{"compound": "unsupported (001) nanosheet comprising 6 cationic layers of m-HfO2 (P21/c)", "system": "2×1 cell, bare, doped with 1 N for O and 1 F for O per 53 Å² cell, dopants in the outermost cation layer", "method": "one-shot HSE06 on r²SCAN+rVV10 orbitals and geometries", "remark": "not checked against measurements", "solution energy of N taking up HF and NH3 and giving off H2O [eV per N]": 0.905}